First-principles data

formula; system; method; entropy change of the reaction at 298 K and 1 bar [J/(mol K)]
gas-phase reaction HfCl4 + Si(OSiH3)3 → HfCl3 + SiCl(OSiH3)3; "second reactant: a molecular model of an E′ centre, which is a threefold Si with an unpaired electron; surface modeled: silica"; ωB97X-D3(BJ); -2.9